At the GGA-PBEsol level, intermetallic Nb2VMo (space group Fm-3m) shows a K_0 of 208 GPa.
At the r²SCAN+D3(BJ) level, indium aluminum sulfide (InAlS3) (space group Cmc21) shows a K_0 of 40 GPa.
At the GGA-PBEsol level, Zr3CoBi (space group P21/m) shows a K_0 of 108 GPa.
At the PET-MAD-S 1.6 (machine-learned potential) level, intermetallic Au2Cu3 (space group R-3m) shows a K_0 of 118 GPa.
At the r²SCAN level, strontium cobalt vanadium oxide (Sr2CoVO6) (space group Fm-3m) shows a K_0 of 194 GPa.
According to GGA-PBEsol, HfSnZnN (space group Cmcm) has a K_0 of 63 GPa.
Measurements on PbI2 (P-3m1) find a bulk modulus of 15.3 GPa. According to rVV10, lead iodide (PbI2) (space group Cmc21) has a K_0 of 16 GPa.
According to r²SCAN, Ti2Cs2Te3Se (space group P1) has a K_0 of 13 GPa.